Computed values

the reaction CuI* → Cu* + I* on Al-terminated θ-CuAl2(001) precovered with 10.9 Al per nm² (slab cell with a surface area of 1.46 nm²) was studied in rev-vdW-DF2 (remark: this method puts whole depositions too far uphill; an adsorbed state may be short-lived; it may split as it lands), where its reaction energy (each species adsorbed separately) equals -0.32 eV.
the reaction Ru(dmpd)2* + O* → Ru(CH3C(CH)CHC(CH2)CH3)(dmpd)* + OH* on Ru(10-15) (dmpd: 2,4-dimethylpentadienyl) was studied in r2SCAN+rVV10//rev-vdW-DF2 (remark: this method puts whole depositions too far uphill), where its reaction energy (each species adsorbed separately) equals -1.25 eV.
The etch step (*Si)SiH3 + *Si-H → *Si-*Si + SiH4(g), where the two that stay were already bonded before the step (SiH4 leaving, with a neighbour's H; once the site has reacted with 2 H2) on (2×1)-reconstructed Si(100) carrying one H on every dimer atom (1.18 nm² slab cell) was studied in r2SCAN+rVV10 (remark: this method missed its lab check on desorption), where its reaction energy (to the separated products) equals 1.80 eV.
Within r2SCAN+rVV10//rev-vdW-DF2, the surface step NH3* + I* → NH2* + HI* on γ-TiAl(110) terminated by Al (remark: not checked against measurements; the slab's lower magnetic state isn't used) is found to have a reaction energy (each species adsorbed separately) of 1.17 eV.
Within r2SCAN+rVV10, the reaction SiH4 → SiH3* + H* (opening one of the surface's Si-Ge bonds) on H-terminated Si0.5Ge0.5(100)-(2×1) (one H per dimer atom) (in-plane cell area 1.22 nm²) (remark: not checked against measurements; one random arrangement of the alloy) is found to have a reaction energy (from the separated reactants to the adsorbed products) of -0.24 eV.
Within rev-vdW-DF2, MoF2* + H* → MoF* + HF* on Mo(111) (remark: this method puts whole depositions too far uphill) is found to have a reaction energy (each species adsorbed separately) of 1.63 eV.
the reaction H2O* → OH* + H* on N/Ti-terminated TiN(100) was studied in rev-vdW-DF2 (remark: not checked against measurements), where its reaction energy (each species adsorbed separately) equals -0.07 eV.
The reaction O-[C8H11O2Si]* + Hf(NMe2)4 → O-Hf(NMe2)3* + [C8H11O2Si]NMe2* (Hf(NMe2)4 = tetrakis(dimethylamido)hafnium) at a full inhibitor layer of trimethoxy(phenyl)silane (bound by SiPh(OMe)3 + H* → SiC8H11O2* + CH4O; 2.5 per nm²), less one molecule per cell, on a-HfO2 (6.7 OH/nm²) (in-plane cell area 1.19 nm²) was studied in ωB97M-V//r2SCAN+rVV10 (remark: not checked against measurements; one patch of a glass that a learned potential made; the reference layer relaxed to a lower form), where its reaction energy (from the separated reactants to the adsorbed products) equals -0.26 eV.
Within rev-vdW-DF2, H transfer from adsorbed NH2 to the Si/Ti-terminated C54-TiSi2(131) surface (unit cell with a < b < c) to give NH* and H* (remark: not checked against measurements) is found to have a reaction energy (each species adsorbed separately) of -0.39 eV.
Within optB88-vdW//rev-vdW-DF2, the reaction CH3CO* → CH3C* + O* on Ni(111) (remark: not checked against measurements) is found to have a reaction energy (each species adsorbed separately) of -0.49 eV.
Within r2SCAN+rVV10, the reaction [C4H7O2]* + Ru(EtCp)2 → EtCp* + [C4H7O2]Ru(EtCp) (Ru(EtCp)2 = bis(ethylcyclopentadienyl)ruthenium) at a full inhibitor layer of butanoic acid (bound by nPrCOOH + OH* → C4H7O2* + H2O; 3.4 per nm²) on a-SiO2 (4.1 OH/nm²) (in-plane cell area 1.45 nm²) (remark: not checked against measurements; one patch of a glass that a learned potential made; the separated products may be too high; the slab has a lower form) is found to have a reaction energy (from the separated reactants to the separated products) of 3.22 eV.
Within r2SCAN+rVV10//rev-vdW-DF2, TaI5* + Si* → TaI4* + SiI* on Si-terminated TaSi2(10-12) (remark: this method puts whole depositions too far uphill) is found to have a reaction energy (each species adsorbed separately) of -1.17 eV.
the dissociation of adsorbed CH3N into adsorbed CH3 and N on W(110) was studied in optB88-vdW//rev-vdW-DF2 (remark: not checked against measurements), where its reaction energy (each species adsorbed separately) equals -0.43 eV.
the reaction cyclo[CH2CHCHCHCHCH]* → C6H6* + H* on Si-terminated hexagonal MoSi2(10-11) was studied in optB88-vdW//rev-vdW-DF2 (remark: not checked against measurements), where its reaction energy (each species adsorbed separately) equals -0.50 eV.
Within RPBE//rev-vdW-DF2, the surface reaction Si2H6* + Cl* → SiH3SiH2* + HCl* on the Si-terminated Mo3Si(110) surface (remark: not checked against measurements; an adsorbate has partly split) is found to have a reaction energy (each species adsorbed separately) of 0.41 eV.
Within rev-vdW-DF2//r2SCAN+rVV10, the reaction O-H* + WF6 → O-WF5* + HF at a full inhibitor layer of acetic acid (bound by AcOH + OH* → C2H3O2* + H2O; 5.4 per nm²) on a-Al2O3 (7.2 OH/nm²) (in-plane cell area 1.11 nm²) (remark: not checked against measurements; one patch of a glass that a learned potential made; the reference layer relaxed to a lower form; the slab has a lower form) is found to have a reaction energy (from the separated reactants to the separated products) of 1.41 eV.